Simulation summary

formula; space group; functional; atomic volume [Å^3/atom]
Ga2NiRh3; Cmmm, no. 65; SevenNet-l3i5 (machine-learned potential); 13.5